| crystal | space group | system | method | remark | result |
|---|---|---|---|---|---|
| bulk GaF3 | R-3c | etch reaction GaF3(s) + 3 CH3SH(g) → Ga(SCH3)3(g) + 3 HF(g) | RPBE//r2SCAN+rVV10 | only r2SCAN+rVV10 has a lab check's verdict | overall reaction energy per atom removed 0.84 eV |
| theta-Al2O3 | - | defect pair of a fluorine-on-oxygen substitution and a gallium-on-aluminum substitution, charge 0, spin 1/2, on the Al site with 4 O at a mean 1.77 Å and the O site with 3 Al at a mean 1.83 Å, about Cs symmetry, nucleus: O with 3 Al at 1.73 to 1.88 Å, 4.11 Å from the atom with the most spin | HSE | this charge is never the stable one | isotropic ¹⁷O hyperfine coupling a -9.89 MHz; axial ¹⁷O hyperfine coupling b (A∥ = a + 2b) -0.67 MHz; quadrupole coupling eQVzz/h of ¹⁷O 2.66 MHz; field-gradient asymmetry η 0.21; net spin on the atom (in its Voronoi cell) 0.005 electrons; net s spin on the atom (in its PAW sphere) 0.001 electrons |
| ordered Hf0.5Zr0.5O2 | Pc | defect pair of a strontium-on-hafnium substitution and an oxygen vacancy, polar orthorhombic phase, Hf and Zr in alternate (001) planes, charge +1, spin 1/2, on the O site with 2 Hf and 1 Zr at a mean 2.11 Å, about C1 symmetry, nucleus: Hf with 8 O at 2.05 to 2.83 Å, 2.83 Å from the atom with the most spin | PBEsol on HSE06 geometries | this charge is never the stable one | net spin on the atom (in its Voronoi cell) -0.006 electrons |
| single layer SiGeSe2 of SnS type (upper: Si and Se, lower: Ge and Se) | - | zero-polarization structure, full cell relaxation | DFT-LDA | not checked against measurements; the gap closes, so it's sensitive to the k-mesh | energy relative to the polar form 35.37 meV per 4-atom cell |
| a-Ga-Zn-O (cation ratio Ga:Zn = 5:1) | - | O atom (bonded to 3 Ga; 2.81 Å from the defect) at an O vacancy holding one H (charge +1; as H on metal; the missing O was bonded to 3 Ga; nearest metals Ga at 1.6 Å, Ga at 1.9 Å, Ga at 2.3 Å, Ga at 3.2 Å and Ga at 3.6 Å) | r²SCAN | not checked against measurements; a learned potential made the glass; includes a lasting rearrangement of the glass; without the cell's charged background, about 0.2 eV higher per unit of positive charge; with the core hole its sign may differ | initial-state O 1s binding-energy shift (relative to its element's mean in the defect-free film) -0.10 eV; initial-state O 1s binding-energy shift (relative to the same atom without the defect) 0.12 eV |
| a-In-Zn-O (cation ratio In:Zn = 1:3) | - | O atom (bonded to 2 In and 1 Zn; 3.46 Å from the defect) at interstitial H (charge -1; as a hydroxyl; nearest metals In at 2.5 Å, Zn at 2.5 Å, Zn at 2.6 Å, Zn at 2.6 Å and Zn at 2.7 Å) | HSE06 on r2SCAN geometries | such values missed their lab check; a learned potential made the glass; it may ionize in a larger cell; metals trap two of the electrons, and in HSE06 such forms are almost never as stable as charge +1; includes a lasting rearrangement of the glass | quadrupole coupling C_Q of ¹⁷O 4.89 MHz |
| a-In-Ga-O (cation ratio In:Ga = 1:5) | - | O atom (bonded to 1 In and 2 Ga; to 1 In and 3 Ga without the defect; 2.46 Å from the defect) at an O vacancy (charge +2; the missing O was bonded to 1 In and 2 Ga; nearest metals Ga at 2.5 Å, In at 2.7 Å, In at 3.4 Å, Ga at 3.6 Å and Ga at 3.7 Å) | r²SCAN | such values missed their lab check; a learned potential made the glass; includes a lasting rearrangement of the glass | quadrupole coupling C_Q of ¹⁷O 5.14 MHz; field-gradient asymmetry η 0.42 |
| low-cristobalite SiO2 (101) facet terminated by single silanols at 4.9/nm² | - | C atom (in C8H17CoN2; bonded to 3 H and C; C-C 1.52 Å; one of 4 alike) of the adsorbed product of the step O-H* + Co(iPr-amd)2 → O-Co(iPr-amd)* + HiPr-amd (iPr-amd = N,N'-diisopropylacetamidinato), 0.61 nm⁻² coverage | r2SCAN+rVV10 | the product may have lower forms | bond length C-H 1.09 Å; height above the adsorbate-free surface's top heavy atom 2.9 Å |
| amorphous InGaZnO4 surface at a coverage of 6.9 OH per nm² | - | surface O atom (bonded to Zn and Ga, and to Al of the adsorbate; 1.0 Å below the adsorbate-free surface's top heavy atom) beside the adsorbed product of the step O-H* + O-AlMe(OiPr)* → (O)2Al(OiPr)* + CH4 (earlier: AlMe2(OiPr) monomer binds at O-H and loses Me as CH4), 0.86 nm⁻² coverage | r2SCAN+rVV10 | one small patch, and a learned potential made the glass; the surface is metastable, as it has a lower form; the product may have lower forms | bond length O-Zn 1.88 Å; bond length O-Ga 1.91 Å; bond length O-Al (to the adsorbate) 1.76 Å |
| Mg on In's site near the interface of amorphous HfO2 on amorphous In3GaZn2O8 | - | 1.1 Å into the amorphous In3GaZn2O8 from interface 2, at a site bonded to 6 O | TASK | one site in one model; involves a charge at which the stack's own anions bond to each other; not converged with the cell's size; the same calculation in HSE06 missed its lab check | effective correlation energy U (charge 0) -0.49 eV |
| gas-phase abstraction Cu(acac)2 + O → Cu(CH3C(O)CHC(CH2)O)(acac) + OH | - | acac: acetylacetonate | ωB97M-V//ωB97X-D3(BJ) | this method missed its lab check on transition metals' reaction enthalpies | reaction enthalpy at 298 K -33.8 kJ/mol; Gibbs energy of reaction at 100 °C and 1 bar -44.7 kJ/mol; Gibbs energy of reaction at 200 °C and 1 bar -48.1 kJ/mol; Gibbs energy of reaction at 300 °C and 1 bar -51.6 kJ/mol; Gibbs energy of reaction at 400 °C and 1 bar -55.2 kJ/mol |
| hexagonal La2O3 | P-3m1 | carbon-on-oxygen substitution, μ_tot(q = +3) = 1 μB, μ_tot(q = +2) = 2 μB, q = +2 in a metastable atomic configuration | r²SCAN | one charge is never the lowest (negative U); this method missed its lab check | transition level above valence band (+3/+2) 3.31 eV; transition level below conduction band (+3/+2) 0.92 eV |
| reaction Co(acac)2(g) + 2 SiH2I2(g) → CoSi2(s) + 3/2 CH3CCC(CH3)O(g) + 5/2 CO(g) + 5/2 H2(g) + 4 HI(g) | - | acac: acetylacetonate | optB88-vdW//rev-vdW-DF2 | this method missed its lab check, putting depositions too far uphill | electronic reaction energy 7.89 eV; reaction free energy with each gas at 1 bar (200 °C) 1.69 eV; reaction free energy with each gas at 1 bar (300 °C) 0.59 eV; reaction free energy with each gas at 1 bar (400 °C) -0.51 eV |
| 2H-WSe2 | - | chlorine-on-selenium substitution, overall spin moment 0 μB when the defect charge is +1, 1 μB when it is 0 | HISS | the carrier changes its orbital on the way; such barriers missed their lab check, and real ones can be far lower | classical capture barrier from the configuration-coordinate curves (hole capture at charge 0) 0.41 eV |
| beta-Ga2O3 | - | iridium-on-gallium substitution, at the Ga site with 6 O neighbors (average distance 2.00 Å), spin moment 1 μB in the +1 charge state and 0 μB in the 0 charge state | HSE | the host also self-traps holes; such barriers missed their lab check, and real ones can be far lower | classical capture barrier from the configuration-coordinate curves (hole capture at charge 0) 0.78 eV; Marcus capture barrier (hole capture at charge 0) 0.75 eV |
| CCHCHCHCC adsorbed on Rh(100) | - | - | optB88-vdW//rev-vdW-DF2 | the same calculation in rev-vdW-DF2 missed its lab check | formation energy (against CH4(g) and H2(g)) 5.76 eV |